DFT results

Calculations on an unsupported (101) film with a thickness of 1.12 nm, made of copper dialuminide [I4/mcm, no. 140] (18 atomic layers, both faces Al-terminated and cut 0.34 Å above the next Cu layer, with 4.3 Cl atoms/nm² adsorbed in an ordered layer on the top face) with RPBE on rescaled r2SCAN geometries (remark: not checked against measurements; for the clean film: partly reconstructed from the ideal cut) yield a [E(slab + n Cl) − E(slab) − (n/2) E(Cl2)]/n without ZPE of -2.17 eV.